DFT results

- Si2N2O in Cmc21, P on Si's site next to interstitial H, charge -1, spin 1/2, about C1 symmetry, nucleus: N with 2 Si at 1.64 to 1.65 Å, 2.76 Å from the atom with the most spin: HSE06 hybrid DFT (remark: this charge is never the stable one) principal component of A(¹⁴N) with the smallest absolute value 15.7 MHz, ¹⁴N principal hyperfine coupling constant (middle by magnitude) 15.8 MHz, largest-magnitude principal component of the nitrogen-14 hyperfine interaction 24.5 MHz, core polarisation term of the ¹⁴N isotropic HFCC -2.52 MHz
- beta-Si3N4, N_Si center, charge +2, spin 1/2, about Cs symmetry, nucleus: N with 3 Si at 1.72 to 1.73 Å, 2.8 Å from the atom with the most spin, mean of 2 alike: HSE06 hybrid DFT principal component of A(¹⁴N) with the smallest absolute value 0.27 MHz, ¹⁴N principal hyperfine coupling constant (middle by magnitude) 0.30 MHz, largest-magnitude principal component of the nitrogen-14 hyperfine interaction 3.76 MHz, core polarisation term of the ¹⁴N isotropic HFCC -0.94 MHz
- AlN, Va_N center, charge 0, spin 1/2, about Cs symmetry, nucleus: N with 4 Al at 1.88 to 1.89 Å, 1.88 Å from the atom with the most spin: HSE06 hybrid DFT principal component of A(¹⁴N) with the smallest absolute value 22.4 MHz, ¹⁴N principal hyperfine coupling constant (middle by magnitude) 22.7 MHz, largest-magnitude principal component of the nitrogen-14 hyperfine interaction 30.6 MHz, core polarisation term of the ¹⁴N isotropic HFCC -2.16 MHz
- wurtzite GaN in P63mc, Fe on Ga's site, charge 0, spin 5/2, about C3v symmetry, nucleus: N with 3 Ga at 1.95 Å and 1 Fe at 1.97 Å, 1.97 Å from the atom with the most spin: HSE06 hybrid DFT principal component of A(¹⁴N) with the smallest absolute value 4.09 MHz, ¹⁴N principal hyperfine coupling constant (middle by magnitude) 4.09 MHz, largest-magnitude principal component of the nitrogen-14 hyperfine interaction 6.95 MHz, core polarisation term of the ¹⁴N isotropic HFCC -1.49 MHz